Simulation summary

- alpha-quartz silicon dioxide [P3₂21], Siᵢ defect, charge +2, atom: Si with 2 O at 1.62 to 1.99 Å, part of the defect: r²SCAN Bader charge of Si (ground state) 1.70 e, change in the Bader charge of Si (from the perfect crystal) -1.53 e
- SiC [F-43m]: r²SCAN Bader charge of Si (on the site beside 4 C) 2.75 e, Bader charge of C (on the site beside 4 Si) -2.75 e
- pristine p(2×2)-reconstructed Si(100) with buckled dimers, surface Si atom (bonded to 3 Si, and to Zr of the adsorbate; 0.1 Å below the adsorbate-free surface's top heavy atom; one of 2 alike) beside intact adsorbed Zr(NMe2)4, coverage 0.85 per nm²: r2SCAN on r2SCAN+rVV10 geometries Bader charge of Si (ground state) -0.09 e, Bader charge of Si (with the core hole, counting its charge) -1.30 e
- Ir(111), with a quarter layer of O in fcc hollows (2×2), Si atom (in SiH; bonded to H, and to O and 2 Ir of the surface) of reacted SiH2 (split into SiH (on Ir and O) and H (on Ir)), coverage 0.98 per nm²: r2SCAN on r2SCAN+rVV10 geometries (remark: other products may be lower) Bader charge of Si (ground state) 2.44 e, Bader charge of Si (with the core hole, counting its charge) 1.49 e, adsorbate's gain of Bader electrons with the core hole (which overstates the charge transfer) 1.63
- bare β-Si3N4(0001), surface Si atom (bonded to 3 N, and to O of the adsorbate; 0.1 Å below the adsorbate-free surface's top heavy atom) beside reacted MeOH (split into CH3O (on Si) and H (on N)), coverage 0.67 per nm²: r2SCAN on r2SCAN+rVV10 geometries (remark: the surface is metastable, as it has a lower form; other products may be lower) Bader charge of Si (ground state) 3.12 e, Bader charge of Si (with the core hole, counting its charge) 3.14 e
- NiSi(010) (clean surface, Pnma indexing, b = shortest axis), surface Si atom (bonded to 3 Ni, and to F and N of the adsorbate; 0.3 Å above the adsorbate-free surface's top heavy atom) beside reacted NF3 (split into N (on Ni and Si) and 3 × F (on Si)), coverage 0.89 per nm²: r2SCAN on r2SCAN+rVV10 geometries (remark: the thin slab distorts; the surface is metastable, as it has a lower form; other products may be lower) Bader charge of Si (ground state) 1.77 e, Bader charge of Si (with the core hole, counting its charge) 1.31 e
- clean Ru(0001) surface, Si atom (bonded to 3 Ru of the surface) of the adsorbed product of the step SiH2Cl* → SiH2* + Cl* (earlier: SiH2Cl2 dissociates at its bond to Cl), coverage 0.99 per nm²: r2SCAN on r2SCAN+rVV10 geometries (remark: two H had left the Si atom beforehand, which the equation doesn't show; the product may have lower forms) Bader charge of Si (ground state) 0.56 e, Bader charge of Si (with the core hole, counting its charge) -0.15 e, adsorbate's gain of Bader electrons with the core hole (which overstates the charge transfer) 1.70
- hafnium zirconate [Pc], V_O-Si_Hf associate, polar orthorhombic phase, Hf and Zr in alternate (001) planes, charge 0, on the O site with 2 Hf at 2.04 to 2.13 Å and 1 Zr at 2.17 Å, atom: Si with 3 O at 1.69 to 1.84 Å and 1 Hf at 2.92 Å, part of the defect: r²SCAN Bader charge of Si (ground state) 1.79 e
- clean Si-Co-Si trilayer-terminated CoSi₂(111), surface Si atom (bonded to 3 Co and 2 Si, and to Zn of the adsorbate; level with the adsorbate-free surface's top heavy atom; one of 3 alike) beside reacted ZnEt2 (split into C2H5Zn (on Co and Si) and C2H5 (on Si)), coverage 0.91 per nm²: r2SCAN on r2SCAN+rVV10 geometries (remark: other products may be lower) Bader charge of Si (ground state) 0.40 e, Bader charge of Si (with the core hole, counting its charge) -0.45 e
- sinoite (disilicon dinitride oxide), V_O defect, charge -2: r²SCAN (remark: the vacancy's electrons may be shared out unevenly) Bader charge of Si (one atom 3.0 Å from the defect's centre) 2.72 e, Bader charge of Si (one atom 3.3 Å from the defect's centre) 3.10 e, Bader charge of O (one atom 3.4 Å from the defect's centre) -1.64 e, Bader charge of N (one atom 3.6 Å from the defect's centre) -2.32 e, Bader charge of Si (mean over 3 atoms 3.6 Å from the defect's centre) 3.12 e, Bader charge of O (one atom 3.6 Å from the defect's centre) -1.66 e
- clean c-TaN(100) with a distorted structure, Si atom (bonded to 4 H, and to N of the surface) of intact adsorbed SiH4, coverage 0.65 per nm²: r2SCAN on r2SCAN+rVV10 geometries (remark: the thin slab distorts; the surface is metastable, as it has a lower form; at best metastable, as a reacted form is lower) Bader charge of Si (ground state) 2.67 e, Bader charge of Si (with the core hole, counting its charge) 1.73 e, adsorbate's gain of Bader electrons with the core hole (which overstates the charge transfer) 0.86
- titanium mononitride [Fm3̄m], Si substituting for Ti at the unstable stacking fault for 1/2[11̄0] slip on (110): r²SCAN Bader charge of Si (on the site nearest the fault plane) 3.08 e, distance from Si to its nearest atom (on the site nearest the fault plane) 1.78 Å, Bader charge of Si (far from the fault) 3.06 e, distance from Si to its nearest atom (far from the fault) 1.945 Å, relaxation volume (far from the fault) -2.9 Å³
- bare RuAl(110) surface, Si atom (bonded to 4 C) of intact adsorbed SiMe4, coverage 1.00 per nm²: r2SCAN on r2SCAN+rVV10 geometries (remark: the hole is probably overscreened in this small cell) Bader charge of Si (with the core hole, counting its charge) 1.85 e, adsorbate's gain of Bader electrons with the core hole (which overstates the charge transfer) 0.33
- Si₀.₅Ge₀.₅(100)-p(2×2) (clean, asymmetric-dimer model), surface Si atom (bonded to Si and 2 Ge, and to Cl of the adsorbate; 0.4 Å below the adsorbate-free surface's top heavy atom) beside reacted MoO2Cl2 (split into ClMoO2 (on Ge and Si) and Cl (on Si)), coverage 0.82 per nm²: r2SCAN on r2SCAN+rVV10 geometries (remark: one random arrangement of the alloy; other products may be lower) Bader charge of Si (ground state) 0.85 e, Bader charge of Si (with the core hole, counting its charge) -0.15 e
- monoclinic gallia, Si_Ga-N_O associate, charge 0, on the O site with 4 Ga at 1.87 to 2.07 Å and the Ga site with 4 O at 1.84 to 1.87 Å, atom: Si with 3 O at 1.67 Å and 1 N at 1.70 Å, part of the defect: r²SCAN Bader charge of Si (ground state) 3.16 e
- niobium subnitride [P3̄1m], interstitial Si (Siᵢ) diffusion: r²SCAN Bader charge of Si (at the transition state) -0.46 e, magnetic moment of Si (at the transition state) 0.0 μB, relaxation volume (at the transition state) 14.7 Å³, shortest Si-Nb distance (at the transition state) 2.22 Å, shortest Si-N distance (at the transition state) 2.77 Å